At the PBEsol + a Boltzmann size-effect model level, Rh$_3$W in #194 (grain-boundary-free, perfectly rough surfaces (p = 0), orientationally averaged) (remark: not checked against measurements; its bulk resistivity comes from a calculation that missed its lab check) shows a resistivity at 295 K for a film thickness of 5 nm of 30.6 μΩ cm, a resistivity at 295 K for a film thickness of 10 nm of 24.9 μΩ cm, a resistivity at 295 K for a film thickness of 20 nm of 21.9 μΩ cm and a resistivity at 295 K for a film thickness of 50 nm of 20.1 μΩ cm. At the CCSD(T)//ωB97X-D3(BJ) level, gaseous SnMeF3 (name: trifluoro(methyl)tin) (remark: not checked against measurements) shows an IE_v of 12.78 eV, an AIE of 11.62 eV, an EA (vertical) of 0.31 eV, an AEA of 1.23 eV and an anion vertical electron detachment energy (VEDE) of 3.06 eV.